Computed values

Compound & Case & Method & Remark & C_Q(¹⁷O) [MHz] \\
\hline
amorphous InGaZnO4 of low density (4.75 g/cm³) & O atom (bonded to 2 Ga and 1 Zn; 3.82 Å from the defect) at interstitial H (charge +1; as a hydroxyl; nearest metals Zn at 2.6 Å, In at 2.6 Å, In at 2.7 Å, Ga at 3.3 Å and Ga at 3.6 Å) & HSE06 on r2SCAN geometries & such values missed their lab check; a learned potential made the glass; includes a lasting rearrangement of the glass & 6.03 \\